crystal	system	functional	remark	Δ‡G at 25 °C (greatest increase from the reactants or any preceding local minimum) [kJ/mol]	log10 of the Eyring rate constant per bond (s⁻¹) at 25 °C and 1 M etchant
aqueous Si(GeH3)3-OH + H3PO4 reaction (Si–O cleavage, SiGe cluster model)	explicit solvation by 3 extra waters, 1 molar etchant, direct channel, not via an adduct	ωB97M-V/C-PCM//B3LYP-D4	this method missed its lab check	73.5	-0.1